Q: What does r2SCAN+rVV10 give for the (100) surface of IrPS (P213)?
A: The ionization potential is 5.28 eV.

Q: What does r2SCAN+rVV10 give for CuPt6Te (Fm-3m)?
A: The cell volume per atom is 15.5 Å^3/atom.

Q: What does r2SCAN+rVV10 give for InZnPdRu (F-43m)?
A: The formation energy per atom is -0.27 eV per atom.

Task: estimate the HSE06 result for Ge11S2 (Cmcm).
Answer: computed VBM–CBM gap 0.57 eV

Task: estimate the r2SCAN+U result for HfSc2NiO6 (R3).
Answer: cell volume per atom 11.5 Å^3/atom

Experiment gives SrMoO4 (I41/a) a density of 4.701 g/cm³ (tetragonal, 298 K).
Q: What does r2SCAN+U give for scheelite-type SrMoO4 (I41/a)?
A: The volumetric mass density is 4.68 g/cc and the formation energy with respect to competing phases is -251 meV per atom.

Task: estimate the PBEsol result for a (221)-oriented Mo4W5Ta3 surface (C2/m).
Answer: surface energy per unit area 3.31 J m-2

Task: estimate the r2SCAN result for FeRbO3 (Pnma).
Answer: cell volume per atom 17.1 Å^3/atom

Q: What does RPBE give for the (001) surface of La2PbBi (Pmmn)?
A: The N adsorption energy (RPBE) is -0.90 eV.

Q: What does r2SCAN give for Cs11Be3Ge4F13 (R3)?
A: The formation energy per atom is -2.46 eV per atom.

Q: What does r2SCAN give for Zr3MgN4 (I4/mmm)?
A: The cell volume per atom is 11.7 Å^3/atom.

Task: estimate the HSE06 result for SrNa6Br8 (Fm-3m).
Answer: computed VBM–CBM gap 5.50 eV